compound & case & theory & remark & result \\
\hline
aqueous-phase reaction H2O2 + Si(OH)2(NH2)(N(SiH3)2) → Si(OH)2(NH2)(OOH) + SiH3(NHSiH3) & solutes in molecular (undissociated) form, 1 M in pure water, implicit solvation only & DLPNO-CCSD(T)/CBS//B3LYP-D4 plus ωB97M-V/SMD solvation & checked against only a few measurements & ΔG at 25 °C -20.1 kJ/mol \\
aqueous-phase reaction of Sc(OH)2(NHScF(OH)(H2O))(H2O) with H2O to give Sc(OH)2(NH2)(H2O) and ScF(OH)2(H2O) & solutes in molecular (undissociated) form, 1 M in pure water, implicit solvation only & r2SCAN-D4/SMD//B3LYP-D4 & checked against only a few measurements & ΔG at 25 °C -46.7 kJ/mol \\
aq. reaction producing NH3 + Si(OH)2(NH2)(OOH) from Si(OH)2(NH2)2 + H2O2 & solutes in molecular (undissociated) form, 1 M in pure water, implicit solvation only & r2SCAN-D4/SMD//B3LYP-D4 & checked against only a few measurements & ΔG at 25 °C -33.1 kJ/mol \\
the aqueous reaction HOCl + SiH(OH)3 → HCl + Si(OH)4 & undissociated molecules at 1 mol/L in pure water, no explicit solvent & LC-ωPBE-D3(BJ)/SMD//B3LYP-D4 & checked against only a few measurements & ΔG at 25 °C -365.9 kJ/mol \\
aqueous reaction HF + C6H8O3Si (SMILES O[Si](O)(O)c1ccccc1) → SiF(OH)3 + C6H6 (SMILES c1ccccc1) & solutes in molecular (undissociated) form, 1 M in pure water, implicit solvation only & LC-ωPBE-D3(BJ)/SMD//B3LYP-D4 & checked against only a few measurements; the continuum hydrates HF too weakly & ΔG at 25 °C -138.0 kJ/mol \\
aq. reaction producing Sn(OH)(OOH) + Sn(OH)2 from H2O2 + Sn(OH)(OSnOH) & solutes in molecular (undissociated) form, 1 M in pure water, implicit solvation only & DLPNO-CCSD(T)/CBS//B3LYP-D4 plus ωB97M-V/SMD solvation & checked against only a few measurements & ΔG at 25 °C -0.1 kJ/mol \\
the aqueous reaction H3PO4 + Si(OH)3(OSiF(OH)2) → Si(OH)3(OP(O)(OH)2) + SiF(OH)3 & undissociated molecules at 1 mol/L in pure water, no explicit solvent & DLPNO-CCSD(T)/CBS//B3LYP-D4 plus ωB97M-V/SMD solvation & checked against only a few measurements & ΔG at 25 °C 9.6 kJ/mol \\
the aqueous reaction HF + B(NH2)2(NHB(NH2)2) → BF(NH2)2 + B(NH2)3 & undissociated molecules at 1 mol/L in pure water, no explicit solvent & ωB97M-V/C-PCM//B3LYP-D4 & checked against only a few measurements & ΔG at 25 °C -73.0 kJ/mol \\
aq. reaction producing H2O + SiH2(OH)2 from H2O2 + SiH3(OH) & solutes in molecular (undissociated) form, 1 M in pure water, implicit solvation only & LC-ωPBE-D3(BJ)/SMD//B3LYP-D4 & checked against only a few measurements & ΔG at 25 °C -441.7 kJ/mol \\
aq. reaction producing SiHF2(ONH2) + SiH4 from SiHF2(SiH3) + NH2OH & solutes in molecular (undissociated) form, 1 M in pure water, implicit solvation only & LC-ωPBE-D3(BJ)/SMD//B3LYP-D4 & checked against only a few measurements & ΔG at 25 °C -100.9 kJ/mol \\
aqueous-phase reaction of Ga(OH)2(NHGaCl2(H2O))(H2O) with HF to give Ga(OH)2(NH2)(H2O) and GaFCl2(H2O) & solutes in molecular (undissociated) form, 1 M in pure water, implicit solvation only & r2SCAN-D4/SMD//B3LYP-D4 & checked against only a few measurements; the continuum hydrates HF too weakly & ΔG at 25 °C -35.8 kJ/mol \\
aq. reaction producing SnF3(OOH) + Sn(OH)4 from H2O2 + Sn(OH)3(OSnF3) & solutes in molecular (undissociated) form, 1 M in pure water, implicit solvation only & DLPNO-CCSD(T)/CBS//B3LYP-D4 plus ωB97M-V/SMD solvation & checked against only a few measurements & ΔG at 25 °C 29.6 kJ/mol \\
aqueous reaction H3PO4 + Sc(OH)2(OScCl2(H2O))(H2O) → ScCl2(OP(O)(OH)2)(H2O) + Sc(OH)3(H2O) & solutes in molecular (undissociated) form, 1 M in pure water, implicit solvation only & ωB97M-V/C-PCM//B3LYP-D4 & checked against only a few measurements & ΔG at 25 °C 11.5 kJ/mol \\
the aqueous reaction H3PO4 + In(OH)2(NHInF2(H2O))(H2O) → P(O)(OH)2(OInF2(H2O)) + In(OH)2(NH2)(H2O) & undissociated molecules at 1 mol/L in pure water, no explicit solvent & ωB97M-V/SMD//B3LYP-D4 & checked against only a few measurements & ΔG at 25 °C -24.7 kJ/mol; electronic reaction energy -22.0 kJ/mol \\
the aqueous reaction HCl + Ti(OH)(OSiH3)3 → SiH3(OH) + TiCl(OH)(OSiH3)2 & undissociated molecules at 1 mol/L in pure water, no explicit solvent & r2SCAN-D4/SMD//B3LYP-D4 & checked against only a few measurements & ΔG at 25 °C -20.5 kJ/mol \\
the aqueous reaction HF + AlCl2(NH2)(H2O) → NH3 + AlFCl2(H2O) & undissociated molecules at 1 mol/L in pure water, no explicit solvent & PBE0-D3(BJ)/SMD//B3LYP-D4 & checked against only a few measurements; the continuum hydrates HF too weakly & ΔG at 25 °C -12.4 kJ/mol \\
the aqueous reaction H2O2 + Si(OH)3(Si(GeH3)3) → H2O + Si(OH)3(OSi(GeH3)3) & undissociated molecules at 1 mol/L in pure water, no explicit solvent & ωB97M-V/C-PCM//B3LYP-D4 & checked against only a few measurements & ΔG at 25 °C -514.1 kJ/mol \\
aqueous-phase reaction of In(OH)2(OInF2(H2O))(H2O) with H2O2 to give InF2(OOH)(H2O) and In(OH)3(H2O) & solutes in molecular (undissociated) form, 1 M in pure water, implicit solvation only & DLPNO-CCSD(T)/CBS//B3LYP-D4 plus ωB97M-V/SMD solvation & checked against only a few measurements & ΔG at 25 °C 53.4 kJ/mol \\